Compound, Symmetry, System, Theory, Tensile surface stress τ averaged over in-plane directions [N/m]
Ba4Hf3S10, I4/mmm, "(001) surface, ending in S over Ba", r2SCAN+rVV10, 0.5
BiAlIrO6, P-31c, "(0001) surface, ending in half a plane of Bi over 3 O", r2SCAN meta-GGA, -0.3
ErNiGa(001), #62, terminated by Er over Ni, r2SCAN meta-GGA, 1.9
TiIrP(210), #62, terminated by P over Ti, r2SCAN meta-GGA, 2.9
Ag2HgSnTe4(001), #121, terminated by a half layer of Ag over 2 Te, r2SCAN+rVV10, 0.4
Mg3Sn(10-11), #194, terminated by 2 Mg over MgSn, r2SCAN meta-GGA, 1.2
Na2MgSn(10-11), #194, terminated by Na over NaMg, r2SCAN meta-GGA, 0.4
C5H10CuO6, P21, "(100) surface, ending in H (out of CuH2) over O (out of CO), H (out of HO), O (out of HO), HO, C (out of CO), O, H, CuH (out of CuH2) and H", r2SCAN+rVV10, 0.1
Ca2TiO4(001), #139, terminated by O over Ca, r2SCAN meta-GGA, 0.8
ordered Hg0.5Cd0.5Se(102), #122, terminated by HgCdSe2 over HgCdSe2, r2SCAN+rVV10, 0.3
Mo3Ir, Pm-3n, "(110) surface, ending in half a plane of Mo over Mo and Ir", r2SCAN meta-GGA, 1.2
SrLaPd4In2, P-6m2, "(0001) surface, ending in half a plane of Sr over Pd", r2SCAN meta-GGA, 0.3
Mo5SiB2, I4/mcm, "(001) surface, ending in half a plane of Si over 2 Mo", r2SCAN meta-GGA, 2.1
Bi-IV, Cmce, "(001) surface, ending in half a plane of Bi over Bi", r2SCAN+rVV10, 0.3
Zr4RhIr(110), #97, terminated by a half layer of Zr over Zr, r2SCAN meta-GGA, 1.9
RbSb2(20-1), #12, terminated by Sb over Sb and Rb, r2SCAN+rVV10, 0.0
Ti5RhSb2(101), #140, terminated by Ti over Sb, r2SCAN meta-GGA, 1.1
GaSbS3(111), #62, "terminated by S (out of GaS) over GaS, SbS, Ga (out of GaS) and S", r2SCAN+rVV10, 0.1
tricobalt boride(100), #62, terminated by Co over B, r2SCAN meta-GGA, 3.1
C12H8Hg2I4N6, P-1, "(11-1) surface, ending in H (out of CH3) over CH2 (out of CH3) and 2 C", r2SCAN+rVV10, 0.1
Ca4RhAg(11-1), #15, terminated by Ca over Ca, r2SCAN meta-GGA, 0.2
orthorhombic rhodium silicide(101), -, terminated by Si over Si and 2 Rh, r2SCAN meta-GGA, 3.2
Ag2BeSnTe4(110), #121, terminated by a half layer of Ag over Te, r2SCAN+rVV10, 0.2
YbAl2Ge2(10-10), #164, terminated by a half layer of Yb over AlGe, r2SCAN meta-GGA, -0.1